Computed values

reactant-side complex (HfCl4 + Si(OH)(OSiH3)3 → Hf(OH)Cl3 + SiCl(OSiH3)3, gas phase), singlet; second reactant: a molecular model of a lone silanol; surface modeled: silica; PBE0-D3(BJ)//ωB97X-D3(BJ) (remark: not checked against measurements); relative enthalpy at 298 K (vs. separated reactants): -79.7 kJ/mol